Calculated properties

crystal; symmetry; expt.; theory; remark; magnetic moment [μB per atom]
CeFe4Pd11; C2/m, #12; -; r2SCAN; the magnetic order is undecided; 1.01
K4Ni3F12; I41/amd, #141; -; r²SCAN+U; -; 0.00
MgXeF4; P4/mmm, #123; -; PBE; -; 0.00
Na3Fe2SbO6; C2/m, #12; -; PBE; -; 0.00
RbGaMo2O8; P-3, #147; -; r2SCAN; -; 0.00
Cs2NaInF6 double perovskite; -; -; PBE; -; 0.00
YIrGa; Pnma, #62; -; r2SCAN; -; 0.00
TiBeGe; P63/mmc, #194; -; r2SCAN; -; 0.00
BaMnCu3Ge3; P4/nmm; -; r²SCAN+rVV10; -; 0.00
AgHgAsS3; Cc, #9; -; r²SCAN+rVV10; -; 0.00
Li2ReAl; P4/nmm, #129; -; r2SCAN; -; 0.00
Fe2MoO4; Imma, #74; Fe2MoO4 (inverse spinel, Fd-3m): saturation moment per atom = 0.0257 μB (0 K); r²SCAN+U; -; 0.14
ScSnS2Cl; Pnma; -; PBE; -; 0.00
Li4NbSe2Cl3; R-3m, #166; -; r²SCAN+rVV10; -; 0.00
NbAl7; P4/mmm, #123; -; r2SCAN; -; 0.00
SrMnO2; P21/m, #11; -; r²SCAN+U; -; 0.00
Pd2GaSb; Pmn21, #31; -; r2SCAN; -; 0.00
Mn4O5(OH)3; Pm, #6; -; r²SCAN+U; -; 0.47
RbCuHgS2; I-4m2, #119; -; r²SCAN+rVV10; -; 0.00
Sr2MgSb2; Cmc21, #36; -; PBE; -; 0.00
Li2BaSr(PO4)2; P-3, #147; -; r2SCAN; -; 0.00
YAuSn; P63mc, #186; -; r²SCAN+rVV10; -; 0.00
Tl2CuMnCl6; P4/mnc, #128; -; r²SCAN+U; -; 0.40
NiPd8Al; Cmmm, #65; -; PBE; -; 0.15